B1 Ge2 Zr6 (space group P6̄2m)
functional: r²SCAN
imaginary part of the interband dielectric function at 3 eV: 13
imaginary part of the interband dielectric function at 5 eV: 10

Au3 Cd1 (space group Pm3̄m)
functional: r²SCAN
imaginary part of the interband dielectric function at 3 eV: 7.9
imaginary part of the interband dielectric function at 5 eV: 4.0

ordered RhGa₀.₈Al₀.₂ (space group P4/mmm)
functional: r²SCAN
imaginary part of the interband dielectric function at 0.5 eV: 15
imaginary part of the interband dielectric function at 0.75 eV: 22
imaginary part of the interband dielectric function at 1 eV: 22
imaginary part of the interband dielectric function at 1.25 eV: 19
imaginary part of the interband dielectric function at 1.5 eV: 17
imaginary part of the interband dielectric function at 2 eV: 13

As2 P1 S1 Sc4 (space group P2/m)
functional: r²SCAN
imaginary part of the interband dielectric function at 3 eV: 10
imaginary part of the interband dielectric function at 5 eV: 9.1

Ga1 Rh4 Sc5 (space group P4/mmm)
functional: r²SCAN
imaginary part of the interband dielectric function at 3 eV: 8.6
imaginary part of the interband dielectric function at 5 eV: 12

Rh3Sn2 (space group P-3m1)
functional: r²SCAN
imaginary part of the interband dielectric function at 3 eV: 11
imaginary part of the interband dielectric function at 5 eV: 6.9

Bi2 Pd1 Rh1 Sr1 (space group P2₁/m)
functional: r2SCAN+rVV10
imaginary part of the interband dielectric function at 0.5 eV: 57
imaginary part of the interband dielectric function at 0.75 eV: 39
imaginary part of the interband dielectric function at 1 eV: 32
imaginary part of the interband dielectric function at 1.25 eV: 24
imaginary part of the interband dielectric function at 1.5 eV: 16
imaginary part of the interband dielectric function at 2 eV: 7.7

Pd1 S2 Se1 Y4 (space group P2/m)
functional: r²SCAN
imaginary part of the interband dielectric function at 0.5 eV: 39
imaginary part of the interband dielectric function at 0.75 eV: 32
imaginary part of the interband dielectric function at 1 eV: 25
imaginary part of the interband dielectric function at 1.25 eV: 16
imaginary part of the interband dielectric function at 1.5 eV: 10
imaginary part of the interband dielectric function at 2 eV: 9.0

Bi3 Ge1 Pd4 Sr2 (space group P4̄m2)
functional: r²SCAN
imaginary part of the interband dielectric function at 0.5 eV: 75
imaginary part of the interband dielectric function at 0.75 eV: 45
imaginary part of the interband dielectric function at 1 eV: 24
imaginary part of the interband dielectric function at 1.25 eV: 20
imaginary part of the interband dielectric function at 1.5 eV: 15
imaginary part of the interband dielectric function at 2 eV: 6.7

AcHg2Al2 (space group P4/nmm)
functional: r²SCAN
imaginary part of the interband dielectric function at 0.5 eV: 50
imaginary part of the interband dielectric function at 0.75 eV: 38
imaginary part of the interband dielectric function at 1 eV: 24
imaginary part of the interband dielectric function at 1.25 eV: 23
imaginary part of the interband dielectric function at 1.5 eV: 23
imaginary part of the interband dielectric function at 2 eV: 26

Bi2 Zr7 (space group P6̄2m)
functional: r²SCAN
imaginary part of the interband dielectric function at 0.5 eV: 71
imaginary part of the interband dielectric function at 0.75 eV: 55
imaginary part of the interband dielectric function at 1 eV: 44
imaginary part of the interband dielectric function at 1.25 eV: 34
imaginary part of the interband dielectric function at 1.5 eV: 30
imaginary part of the interband dielectric function at 2 eV: 23

ordered Ba₀.₅Sr₀.₅Ge (space group Pmc2₁)
functional: r²SCAN
imaginary part of the interband dielectric function at 0.5 eV: 8.2
imaginary part of the interband dielectric function at 0.75 eV: 9.7
imaginary part of the interband dielectric function at 1 eV: 9.7
imaginary part of the interband dielectric function at 1.25 eV: 9.0
imaginary part of the interband dielectric function at 1.5 eV: 6.6
imaginary part of the interband dielectric function at 2 eV: 14

Al2 Cu1 Mn1 Rh2 Ti2 (space group P4̄m2)
functional: r²SCAN
imaginary part of the interband dielectric function at 3 eV: 20
imaginary part of the interband dielectric function at 5 eV: 11

Nb2Fe3Ge (space group P63/mmc)
functional: r²SCAN
imaginary part of the interband dielectric function at 0.5 eV: 100
imaginary part of the interband dielectric function at 0.75 eV: 66
imaginary part of the interband dielectric function at 1 eV: 49
imaginary part of the interband dielectric function at 1.25 eV: 35
imaginary part of the interband dielectric function at 1.5 eV: 32
imaginary part of the interband dielectric function at 2 eV: 23

Au6 Hf1 In1 (space group C2/m)
functional: r²SCAN
imaginary part of the interband dielectric function at 3 eV: 14
imaginary part of the interband dielectric function at 5 eV: 6.7

Au1 Ba4 Mg3 (space group P4/mmm)
functional: r²SCAN
imaginary part of the interband dielectric function at 0.5 eV: 40
imaginary part of the interband dielectric function at 0.75 eV: 28
imaginary part of the interband dielectric function at 1 eV: 17
imaginary part of the interband dielectric function at 1.25 eV: 11
imaginary part of the interband dielectric function at 1.5 eV: 7.8
imaginary part of the interband dielectric function at 2 eV: 12